{"formula": "CuAu-type InGaAs2", "case": "silver replacing gallium (AgGa), spin state with total moment 0 μB for defect charge 0 and 1 μB for defect charge -1", "xc": "DD-r²SCAN", "remark": "the spin is unsure; such values missed their lab check", "Franck–Condon relaxation energy in charge state 0 after a vertical transition from charge state -1 [eV]": 0.04, "S (q = 0, from the q = -1 geometry)": 2.8, "effective phonon energy ħΩ in charge state 0, along the 0/-1 configuration coordinate [meV]": 11, "Franck–Condon relaxation energy in charge state -1 after a vertical transition from charge state 0 [eV]": 0.05, "S (q = -1, from the q = 0 geometry)": 3.0, "effective phonon energy ħΩ in charge state -1, along the 0/-1 configuration coordinate [meV]": 12}
{"formula": "monoclinic hafnium oxide", "case": "lanthanum–copper defect pair (La_Hf–Cu_i), μ_tot(q = 0) = 0 μB, μ_tot(q = -1) = 1 μB, q = 0 in a metastable atomic configuration", "xc": "HSE06", "remark": "one charge is never the lowest (negative U); such values missed their lab check", "Franck–Condon relaxation energy in charge state 0 after a vertical transition from charge state -1 [eV]": 1.27, "S (q = 0, from the q = -1 geometry)": 33, "effective phonon energy ħΩ in charge state 0, along the 0/-1 configuration coordinate [meV]": 33, "effective phonon energy ħΩ in charge state -1, along the 0/-1 configuration coordinate [meV]": 30}
{"formula": "sphalerite (zinc sulfide)", "case": "cobalt replacing zinc (CoZn), spin state with total moment 3 μB for defect charge 0 and 2 μB for defect charge -1", "xc": "HSE06", "remark": "such values missed their lab check", "Franck–Condon relaxation energy in charge state 0 after a vertical transition from charge state -1 [eV]": 0.28, "S (q = 0, from the q = -1 geometry)": 12, "effective phonon energy ħΩ in charge state 0, along the 0/-1 configuration coordinate [meV]": 19, "Franck–Condon relaxation energy in charge state -1 after a vertical transition from charge state 0 [eV]": 0.26, "S (q = -1, from the q = 0 geometry)": 11, "effective phonon energy ħΩ in charge state -1, along the 0/-1 configuration coordinate [meV]": 19}
{"formula": "zinc-blende GaAs", "sg": "F-43m", "case": "interstitial As, net spin 0 μB at charge +1 and 1 μB at charge 0, in a metastable form at charge 0", "xc": "r2SCAN", "remark": "from an extrapolated curve; such values missed their lab check", "Franck–Condon relaxation energy in charge state 0 after a vertical transition from charge state +1 [eV]": 0.60}